## adsorbate-free Ir (111) facet, surface Ir atom (bonded to 9 Ir, and to Ge of the adsorbate; level with the adsorbate-free surface's top heavy atom) beside intact adsorbed GeCl4, coverage 0.98 per nm²
r2SCAN ΔSCF on r2SCAN+rVV10 geometries results
remark: its lab check passed, but had no case like this; partly dissociated, with a bond stretched by over 18%; at best metastable, as a reacted form is lower
Ir 4f7/2 binding energy (referenced to the Fermi level, calibrated to one measured line): 60.54 eV
ΔBE(Ir 4f7/2) vs. the substrate peak: -0.27 eV
ΔBE_initial(Ir 4f7/2) vs. substrate peak: -0.42 eV
final-state relaxation term in BE(Ir 4f7/2) − BE(substrate Ir 4f7/2): 0.15 eV

## GaAlAs2:C (P-4m2, [C] = 6.8×10²⁰ cm⁻³, 3.12% of As sites), ordered alloy, periodic array of neutral dopants, at the undoped r2SCAN lattice, no spin-orbit coupling
r2SCAN meta-GGA results
remark: the same calculation in HSE06 missed its lab check
Burstein–Moss shift of the undoped host at the same hole concentration in the rigid-band approximation: 0.266 eV
optical m* (undoped host, RBA, same hole density p): 0.484 m_0
unscreened plasma energy of the undoped host in the rigid-band approximation at the same hole concentration: 1.40 eV

## amorphous InGaZnO4 of low density (5.24 g/cm³), O atom (bonded to 2 In and 1 Ga; to 2 In and 2 Ga without the defect; 3.21 Å from the defect) at interstitial H (charge +1; as a hydroxyl; nearest metals Ga at 2.4 Å, Ga at 2.6 Å, In at 2.8 Å, In at 3.1 Å and Zn at 3.3 Å)
r2SCAN meta-GGA results
remark: not checked against measurements; a learned potential made the glass; includes a lasting rearrangement of the glass; without the cell's charged background, about 0.2 eV higher per unit of positive charge; with the core hole its sign may differ
initial-state ΔBE(O 1s) vs. the O mean in the defect-free film: 0.17 eV
change in the atom's initial-state O 1s binding energy on introducing the defect: -0.04 eV

## elementary step Si2H6(ads) → SiH3SiH2(ads) + H(ads) on CsCl-structured RuSi(110) terminated by both Ru and Si, at PF3 precoverage of 3.1 nm⁻², 0.97 nm² cell
harmonic transition-state theory on optB88-vdW//rev-vdW-DF2 results
remark: the same calculation in rev-vdW-DF2 missed its lab check on clean surfaces' barriers
log10 of the reactive uptake coefficient at 300 °C, excluding site blocking by the layer: 0.0

## (0001) face of beta-Si3N4 carrying 6.0 NH2 sites and 6.0 NH sites per nm², band of the Si-N stretch of NH2 bonded to Hf and Si (the lower in wavenumber of 2 such; 2 modes per cell) at the reacting site before the step N-HfCl2(NH2)* + NH3 → N-HfCl(NH2)2* + HCl (earlier: HfCl4 binds at N-H and loses Cl as HCl, then NH3 replaces the grafted group's Cl with NH2, releasing HCl), 1.5 nm² cell
r2SCAN+rVV10 results
remark: not checked against measurements; less sure, as it couples to atoms that were held
out-of-plane IR intensity per cell: 2.5 km/mol

## AlOs (No. 221), vacancy-assisted Au migration, on Al's site, paired with a vacancy of Al
r2SCAN meta-GGA results
remark: this method missed its lab check; a lower, disordered structure isn't counted; an upper bound
activation energy of diffusion at a fixed vacancy concentration: 3.61 eV

## the reaction CH3N(C)CH2CH(CH3)O* + O* → CH3N(C)CH2C(CH3)O* + OH* on Ni(111)
rev-vdW-DF2 results
C-H bond length in the transition state (breaking bond): 1.64 angstrom
length of the forming H-O bond in the transition state: 1.10 angstrom
absolute value of the transition-state imaginary frequency, frozen slab: 715 cm^-1
net Bader charge on the adsorbate in the activated complex: -1.35 e
ΔZPE‡ (forward): -0.18 eV

## zinc-blende gallium phosphide, substitutional Cr impurity at the Ga site (Cr_Ga), charge -2, spin 5/2, about Td symmetry, nucleus: Cr with 4 P at 2.40 Å, part of the defect and with the most spin
r2SCAN on HSE06 geometries results
remark: not checked against measurements
⁵³Cr quadrupolar coupling constant C_Q: 0.00 MHz